DFT results

LAK on r2SCAN geometries run on amorphous phase of InGaZnO4 (3 K/ps quench), O atom (bonded to 1 In, 1 Ga and 1 Zn; 3.51 Å from the defect) at interstitial H (charge -1; as a hydroxyl; nearest metals Ga at 2.6 Å, Ga at 2.6 Å, Zn at 3.1 Å, Zn at 3.1 Å and Zn at 3.2 Å) (remark: such values missed their lab check; a learned potential made the glass; metals trap two of the electrons, and in HSE06 such forms are almost never as stable as charge +1; includes a lasting rearrangement of the glass) finished: ¹⁷O quadrupolar coupling constant C_Q = -2.18 MHz